{"formula": "WZrN", "sg": "P31m", "xc": "DFT-PBEsol", "energy of formation [eV per atom]": -0.89}
{"formula": "Zn4MgAg", "sg": "P-6", "xc": "MACE-MPA-0 (machine-learned potential)", "energy of formation [eV per atom]": -0.07}